According to r2SCAN ΔSCF on HSE06 geometries, a Si atom (bonded to 3 O at 1.63 to 1.65 Å and 1 N at 1.71 Å; 0.0 Å from the defect's centre; 1.0 Å into the amorphous Si3N4 from the interface) at a regular Si atom (as a self-trapping site) (charge -2; 1.0 Å into the amorphous Si3N4 from the interface) in a stack of SiO2 over Si3N4 (remark: atoms' shifts narrowly missed their lab check; one small model of the interface; a lower structure may be missing; the frozen core made Si's shifts 12% too large in test molecules) has a ΔBE(Si 2p) vs. the interior mean of defect-free amorphous Si3N4 of -0.43 eV.

At the ωB97M-V/SMD//B3LYP-D4 level, Si–N bond cleavage by aqueous OH⁻ in the silicon nitride cluster model Si(OH)3-NH2 (2 added explicit waters, c(etchant) = 1 mol/L, along the associative path) (remark: this method missed its lab check) shows a ΔE(IM3, adduct) relative to separated reactants of -77.9 kJ/mol, a relative electronic energy of TS4 (Si–N bond breaking, separated reactants set to zero) of -71.0 kJ/mol and an Eel(product complex) − Eel(separated reactants) of -120.3 kJ/mol.